Simulation summary

CuInSnTe4 [I-4] by GGA-PBEsol (remark: doubtful: the gap is so narrow that the bands may be inverted) => harmonic mean of the directional hole effective masses 0.087 m_e
Sc2MnAuC (scandium manganese gold carbide) [P4/mmm, No. 123] by GGA-PBEsol (remark: not the ground state) => K_0 80 GPa
Sc5InN6 (scandium indium nitride) [P4/mmm, No. 123], -1% (001) biaxial strain by r²SCAN => E(ε) − E(0) 3.500 meV/atom, average in-plane stress (tensile positive) -4.594 GPa
zincblende CdS [F-43m, No. 216], shear strain of +2.25% between the [110] and [001] directions by r²SCAN+D4 => conduction-band effective mass 0.15 m_e; vs experiment: unstrained CdS (P63mc): electron mass = 0.2 m_e (at Γ)
Cs3RbIr2Cl2Br10 [Pmm2, No. 25] by r²SCAN => density of states N(E) averaged over approximately E_F ± 0.4 eV 0.535 states/eV per atom, largest atomic spin magnetic moment 0.633 μ_B
CN [Pnnm, No. 58], at 8 GPa by WC (remark: doubtful: the k-points may have missed a band edge, or a crossing of bands) => computed E_gap 4.0 eV
C22H18O2 [P-1] by DD-r²SCANH => computed minimum vertical band gap 4.541 eV
GeS [P4/nmm, No. 129] by LDA (remark: doubtful) => threshold energy for strong absorption (10 per micrometer) 0.688 eV, R(589 nm) 65.38 %, optical constant n at 589 nm 5.639, k (589 nm) 4.590, optical constant n at 193 nm 1.131, k (193 nm) 1.919; vs experiment: GeS (Pnma): refractive index = 3.267 (at 589 nm)
Nb4Mn4Ni4Al3Ga [P-43m, No. 215] by MACE-MPA-0 (machine-learned potential) => polycrystalline longitudinal sound velocity 5.489 km/s, polycrystalline transverse sound velocity 2.772 km/s, Debye temperature (elastic) 387.9 K
La4PdO7 (lanthanum palladium oxide) [C2/m, No. 12], uniaxial strain ∥ [100]: -1.5% by GGA-PBEsol => computed E_gap 0.3 eV
RbAlAsH [P63mc, No. 186] by LDA => ΔE_f -0.5 eV per atom
intermetallic TaNbPd6 [P-6m2, No. 187], -2% (11-20) biaxial strain by PET-MAD-S 1.6 (machine-learned potential) => mean atomic volume 15 Å³ per atom
NaMg2InSe4 (sodium magnesium indium selenide) [Aem2, No. 39] by r²SCAN => ΔE_f -1.2 eV per atom
BaTiS3 [P4mm] by GGA-PBEsol => elastic stiffness constant C44 37.77 GPa, ν (Hill average) 0.275, polycrystalline longitudinal sound velocity 5.256 km/s, polycrystalline transverse sound velocity 2.927 km/s, Debye temperature (elastic) 348.5 K
Ge4SiC5 [R3m, No. 160] by r²SCAN+rVV10 => a-axis length 3.024 angstrom, lattice parameter c 47.54 angstrom, crystallographic density D_x 5.010 g/cc, ⟨d_NN⟩ 1.883 angstrom, min. Si–1NN distance 2.451 angstrom, longest Si bond length in the first coordination shell 2.451 angstrom
CrNi5 [P4/mmm] by MACE-MPA-0 (machine-learned potential) => lowest zone-centre optic mode frequency (negative when imaginary) 106.4 cm-1
CdSb2 (cadmium antimonide) [P-3m1, No. 164] by PET-OMat-S (machine-learned potential) => ΔE_f 0.1 eV per atom
CmO2 [Fm-3m, No. 225] by PBEsol+U => net magnetization 2.0 μB per atom
intermetallic IrCoNi2Al4 [Fmmm, No. 69] by rMS-RPBEl (remark: doubtful: it includes the strain energy of another functional's geometry) => ΔE_f -0.7 eV per atom
intermetallic CrAu3 [Pm-3m, No. 221], -2% (001) biaxial strain by GGA-PBEsol (remark: doubtful) => magneto-crystalline anisotropy energy per atom (positive values indicate an easy axis) 0.094 meV/atom, magnetocrystalline anisotropy energy density (positive for an easy axis) 0.925 MJ/m³, E(ε) − E(0) 4.789 meV/atom
Li2YAsO4 [P2/m, No. 10] by MACE-MPA-0 (machine-learned potential) => ΔE_f -2.1 eV per atom
Na2MnF6 (sodium manganese fluoride) [P-31m, No. 162] by PET-OMat-S (machine-learned potential) (remark: without LO-TO splitting) => maximum zone-center phonon frequency (no LO-TO splitting) 567 cm-1
GaBiS (gallium bismuth sulfide) [C2/m, No. 12], +0.5% (100) biaxial strain by r²SCAN+D3(BJ) => E(ε) − E(0) 0.189 meV/atom, average in-plane stress (tensile positive) 0.300 GPa
InSbF6 [C2/m, No. 12], uniaxial ε_[100] = +3%, ε_⊥ = 0 by HSE => ⟨d_NN⟩ 2.102 angstrom, min. In–1NN distance 2.086 angstrom, longest In bond length in the first coordination shell 2.102 angstrom